Compound & Symmetry & Functional & Hole effective mass (harmonic mean over directions) [m0] \\
\hline
hexagonal GaBNP & P6̄m2, No. 187 & rVV10 & 0.258 \\